First-principles data

the Al adatom on Al-terminated L10 TiAl(111), ideal cut, lowest-energy termination / RPBE (remark: the same calculation in r2SCAN missed its lab check on pure metals' adatoms; uses lower magnetic states in which it wasn't relaxed; this ideal face wouldn't be stable in equilibrium) / migration barrier along [11̄0] 0.93 eV / migration energy Em for motion across [11̄0] 1.04 eV
interstitial O₂ molecule in amorphous In-Ga-Zn oxide (In:Ga:Zn = 4:2:3), at a site beside a void where it rests at charge 0 as a triplet O2 molecule, with O bonded to Zn at 2.35 Å, and O bonded to Zn at 2.41 Å / hybrid DFT (HSE06) (remark: a learned potential made the glass; not checked against measurements, and a related check on crystals missed; one site in one model) / correlation energy U including structural relaxation 0.70 eV
amorphous Ta₂O₅ with 4.7 OH per 100 Å² of surface, reaction O-[C3H9Si]* + MoO2Cl2 → O-MoOCl2(O[C3H9Si])* at a full inhibitor layer of (dimethylamino)trimethylsilane (bound by SiMe3(NMe2) + H* → SiC3H9* + C2H7N; 3.9 per nm²), less one molecule per cell,, 1.27 nm² cell, gas at 10 Pa / transition-state theory on optB88-vdW//r2SCAN+rVV10 (remark: not checked against measurements; one patch of a glass that a learned potential made; the slab has a lower form; with estimated vibrations) / log10 of the rate constant from the adsorbed state in s⁻¹ at 400 °C -1.4
body-centered cubic quicksilver, r2SCAN structure / LAK + Boltzmann transport with a constant mean free path (remark: the same calculation in r2SCAN missed its lab check; the lattice has imaginary phonons at 295 K in one or more functionals) / normal Hall coefficient at 295 K (low field, negative for n-type conduction) -10.2 ×10⁻¹⁰ m³/C
MoClF₄···Al(CH₃)₂F product complex formed by gas-phase ligand exchange between MoF₅ and Al(CH₃)₂Cl, doublet / ωB97X-V / fluorine–aluminum interatomic distance for the additional bond joining the reactants 1.85 angstrom / Mayer bond order of the additional F–Al bond between the two reactants 0.53 / Hirshfeld fragment charge (first reactant) -0.03 e / Nα − Nβ on the first reactant fragment 0.90
Hf(NEt2)4 adsorbed on Si(100)-(2×1), with one OH and one H on each dimer, and every OH on the same side of the row, coverage 0.42 per nm², intact / HSE06-D3//r2SCAN+rVV10 (remark: not checked against measurements; at best metastable, as a reacted form is lower in r2SCAN+rVV10) / E_ads (negative for stable adsorption) -1.07 eV
first intermediate in the aqueous cleavage of the Ge-Ge bond of GeH(OH)2-GeH3 (a cluster model of germanium) by OH⁻, 3 further explicit waters, etchant at 1 mol/L, associative path; at this point: adduct / ωB97M-V/SMD//B3LYP-D4 / Wiberg bond order between the central Ge and the leaving Ge 0.92 / IAO net charge q(Ge) of the central atom 1.03 e / intrinsic atomic orbital (IAO) charge of the departing germanium 0.22 e
monoclinic HfO2 (P21/c), Pb on Hf's site, in its lowest form at each charge / hybrid DFT (HSE06) (remark: not checked against measurements) / lowest of the three principal elastic dipole components, charge -2, Fermi level pinned to the VBM (positive = lattice dilation) 16.3 eV / elastic dipole P_mid (intermediate eigenvalue, positive for outward expansion of the crystal), charge -2, EF = VBM 21.5 eV / maximum eigenvalue of the elastic dipole tensor Pij for q = -2 and EF = E_VBM (positive = expansive) 29.7 eV
gaseous SnH3(OiPr)⁺, doublet, cation of: trihydrido(isopropoxo)tin / ωB97X-D3(BJ) / distance from the tin centre to a ligand hydrogen atom 1.684 angstrom / interatomic distance d(Sn-O) 2.145 angstrom / smallest angle subtended at tin by two bonded hydrogen atoms 117 ° / ∠(H–Sn–H)_max 119 ° / smallest H–Sn–O bond angle 97 ° / largest ∠H–Sn–O 100 °
neutral Cr atom interacting with a neutral Ir atom in vacuum, lowest electronic state found, spin-unrestricted / scalar-relativistic r2SCAN / S² expectation value at an internuclear distance of 1.3 Å 3.76 / S² expectation value at an internuclear distance of 1.4 Å 3.77 / S² expectation value at an internuclear distance of 1.5 Å 3.78 / S² expectation value at an internuclear distance of 1.6 Å 3.80 / S² expectation value at an internuclear distance of 1.8 Å 3.89 / S² expectation value at an internuclear distance of 2 Å 4.25
amorphous indium gallium zinc oxide with an atomic ratio of In:Ga:Zn = 3:1:2, Zn atom (neighbours O at 1.85, 1.89 and 1.96 Å; nearest metal Zn at 2.98 Å; 2.19 Å from the defect) at an O vacancy (charge +2; the missing O was bonded to 1 In and 2 Zn; nearest metals Zn at 2.2 Å, In at 2.6 Å, Zn at 2.9 Å, Zn at 3.2 Å and In at 3.2 Å) / r2SCAN ΔSCF (remark: not checked against measurements; a learned potential made the glass; without the cell's charged background, about 0.2 eV higher per unit of positive charge) / Zn 2p core-level binding energy shift relative to the Zn average in the defect-free film 0.79 eV
step SiCH₃* + H* → CH₄* + Si* on the (0001) facet of Ru / RPBE//rev-vdW-DF2 (remark: only an estimate, as no saddle converged) / activation energy relative to the separately adsorbed reactants 2.22 eV
c-boron nitride, diffusion of the Ga(B)-V(B) complex, path: the lowest for long-range travel, charge -3 / DFT (r2SCAN) (remark: not checked against measurements) / migration energy barrier 3.30 eV / volume of migration, defined as +∂Em/∂p 0.3 Å³ / rate of change of the diffusion barrier with equibiaxial tensile strain in the (001) plane, lowest value over orientations -123 meV/% / highest slope of migration energy vs. tensile biaxial strain in the (001) plane among hop orientations 174 meV/% / min. dE_m/dε over orientations (uniaxial stress ∥ [110], tensile ε > 0) -80 meV/% / (∂Em/∂ε)_max over orientations, uniaxial stress along [110], tension positive 100 meV/%
Mo_ad on free-standing ML 2H-MoS₂ at 4% tensile biaxial strain / hybrid DFT (HSE06) (remark: depends on the cell's size; the same atoms are lower as another defect; not checked against measurements) / binding energy of the free neutral atom to the sheet (positive if bound) 1.35 eV
Pd solute at the Σ9(221)[11̄0] STGB in fcc Cu, one solute atom per 0.77 nm² / DFT (r2SCAN) (remark: only its sign was checked against measurements) / Rice-Wang strengthening energy per solute atom (positive = strengthening, negative = embrittling), solute in its most stable site on either fracture surface -0.03 eV / change in work of separation per unit area (solute at its most stable site on either fracture surface) -0.01 J/m^2
amorphous In-Ga-Zn oxide (In:Ga:Zn = 3:1:1), In atom (neighbours O at 2.14, 2.14, 2.15, 2.18 and 2.22 Å; nearest metal Zn at 3.02 Å; 4.5 Å from the defect) at an O vacancy (charge +1; the missing O was bonded to 3 In and 1 Zn; nearest metals In at 2.1 Å, In at 2.3 Å, Zn at 2.6 Å, In at 2.7 Å and Zn at 2.9 Å) / DFT (r2SCAN) (remark: not checked against measurements; a learned potential made the glass; it may ionize in a larger cell; this method's Ga and In couplings were 30 to 70% too small in two measured radicals; the isotropic part lacks core polarization; this form is never the stable one in HSE06) / isotropic ¹¹⁵In HFCC 167 MHz / smallest-magnitude principal value of the ¹¹⁵In hyperfine tensor 166 MHz / intermediate-magnitude principal value of the ¹¹⁵In hyperfine tensor 167 MHz / ¹¹⁵In A-tensor principal value (largest by absolute value) 167 MHz
HfBr₄(ads) on TiN(111) with NH termination, one NH on every next nitrogen lattice site, coverage 1.08 per nm², intact / r2SCAN+rVV10 (remark: not checked against measurements; an idealized termination) / E_ads (negative for stable adsorption) -1.68 eV
rhombohedral yttrium oxide fluoride, indium incorporated on the yttrium sublattice (InY), with the pure elements as reservoirs / r2SCAN with HSE06 band edges (remark: not checked against measurements) / formation energy (EF = Eg/2) 6.08 eV / ground-state defect charge for EF − EV = Eg/2 0.00 e
zinc-blende InP (F-43m), Ni on In's site / hybrid DFT (HSE06) (remark: may be too deep; less sure for a partly filled d or f shell; this method missed its lab check) / acceptor ionization energy (0/1−) 0.34 eV / (0/1−) thermodynamic transition level below the conduction band edge 1.07 eV; vs lab value: InP (F-43m): defect level above the valence band 0.48 eV (for Ni, first acceptor, substitutional, DLTS)
amorphous SiO₂ with 4.1 OH per 100 Å² of surface, reaction O-H* + APTES → O-Si(OEt)2(C3H8N)* + EtOH (APTES = (3-aminopropyl)triethoxysilane), 1.45 nm² cell / r2SCAN+rVV10 (remark: one patch of a glass that a learned potential made; the slab has a lower form) / interatomic distance across the newly formed Si–O bond in the relaxed product 1.65 angstrom
GaP (gallium monophosphide), silicon interstitial defect (Siᵢ) / r2SCAN with HSE06 band edges (remark: a lower state may be missing; the guest may have taken a host atom's site; a further charge may be stable) / lowest charge state that is stable -2 e
acetylacetone (enol) adsorbed on chlorinated rutile TiO2(110), with 2.6 terminal Cl and 2.6 bridging Cl per nm², coverage 0.87 per nm², intact / r2SCAN+rVV10 / shortest O-Ti bond length between adsorbate and surface 1.95 angstrom / length of the shortest O-H···Cl H-bond, measured from the adsorbate H atom to the acceptor 1.93 angstrom / largest adsorption-induced change in O-H bond length -0.029 angstrom / largest adsorption-induced change in C-O bond length 0.015 angstrom / largest change in C-C bond length on adsorption -0.012 angstrom
the reaction NbI5* + Si* → NbI4* + SiI* on Si-terminated NbSi2(10-12) / r2SCAN+rVV10//rev-vdW-DF2 (remark: this method puts whole depositions too far uphill; the surface itself rearranges; a pose with a barely broken bond is lower) / reaction energy at infinite separation of the adsorbed species -1.60 eV
perovskite-type SrTiO₃/SrHfO₃ superlattice with (001) interfaces, 1 and 1 cation planes in turn, stress-free, space group Pc, pseudocubic axes a ≤ b, single domain at 0 K and fixed strain / DFT (PBEsol) (remark: the same calculation in r2SCAN+rVV10 missed its lab check; the cell is polar, so this may be a frozen ferroelectric's response; its symmetry isn't settled; omits the quantum motion that keeps real SrTiO3 non-polar) / ⟨εs⟩ 49.3 / out-of-plane εs 49.2 / static dielectric constant along a 49.3 / static κ along the b axis 49.3 / c-axis static κ 49.1
HCOOH adsorbed on hydroxylated α-Al2O3(0001), with 15.3 bridging OH per nm², coverage 0.73 per nm², intact / r2SCAN+rVV10 / shortest H···O hydrogen-bond distance in O-H···O, adsorbate as donor 1.43 angstrom / largest adsorption-induced change in O-H bond length 0.095 angstrom / largest adsorption-induced change in C-O bond length -0.042 angstrom / largest adsorption-induced change in C-H bond length 0.003 angstrom
reaction SiN(CH₃)₂* + H* → HN(CH₃)₂* + Si* on Si-terminated CoSi₂(111) / harmonic transition-state theory on RPBE//rev-vdW-DF2 / log₁₀(k1/s⁻¹), forward step, per site with θ = 1 for each adsorbed reactant, T = 200 °C -0.8 / log₁₀(k1/s⁻¹), forward step, per site with θ = 1 for each adsorbed reactant, T = 300 °C 1.7 / log₁₀(k1/s⁻¹), forward step, per site with θ = 1 for each adsorbed reactant, T = 400 °C 3.5 / log10 kb (s⁻¹ per site, unit coverages) at 300 °C 5.7
an extra Al atom in amorphous Si4O5N2, charge +1, mean over cells / DFT (r2SCAN) (remark: not checked against measurements; a learned potential made the glass; a lower path may be missing) / Em for migration 10 Å away from the lowest-energy site 3.63 eV
gas-phase dissociative ionization e⁻ + SeCl(OEt) → Se(OEt)⁺ + Cl + 2 e⁻ / r2SCAN-D4//ωB97X-D3(BJ) (remark: not checked against measurements) / minimum energy thermochemically required for the reaction at 0 K 11.14 eV
wurtzite GaN (P63mc), interstitial Au, in its lowest form at each charge / DFT (r2SCAN) (remark: not checked against measurements) / lowest eigenvalue of the elastic dipole tensor in charge state 0 (positive for lattice expansion) 27.4 eV / intermediate eigenvalue of the elastic dipole tensor in charge state 0 (positive for lattice expansion) 28.4 eV / maximum eigenvalue of the elastic dipole tensor Pij for q = 0 (positive = expansive) 36.7 eV
gaseous ethyldimethylamine (NEtMe2), C atom (bonded to 3 H and N; one of 2 alike), isolated molecule / r2SCAN+rVV10 / shortest C-H bond distance 1.09 angstrom / max. C-H bond distance 1.11 angstrom / internuclear distance of the carbon-nitrogen bond 1.45 angstrom
MoO₂Cl₂* + SiI₃* -> MoO₂Cl* + SiClI₃* on Si-terminated Mo₃Si (110) / rev-vdW-DF2 (remark: this method puts whole depositions too far uphill) / reaction energy at infinite separation of the adsorbed species 0.10 eV
gas-phase ligand exchange Ru(Me-amd)2(CO)2 + BH3 → RuH(Me-amd)(CO)2 + BH2N(C(CH3)(NCH3))(CH3), Me-amd: N,N'-dimethylacetamidinate / transition-state theory with Eckart tunneling on PBE0-D3(BJ)//ωB97X-D3(BJ) (remark: not checked against measurements; in ωB97M-V at 300 °C it's limited by collisions, so only an upper bound; overstated, as the saddle lies below the reactants; the pair may be trapped as a complex) / common logarithm of the high-pressure limiting rate coefficient in cm³ molecule⁻¹ s⁻¹ at 100 °C -9.2 / common logarithm of the high-pressure limiting rate coefficient in cm³ molecule⁻¹ s⁻¹ at 200 °C -9.2 / common logarithm of the high-pressure limiting rate coefficient in cm³ molecule⁻¹ s⁻¹ at 300 °C -9.3 / common logarithm of the high-pressure limiting rate coefficient in cm³ molecule⁻¹ s⁻¹ at 400 °C -9.7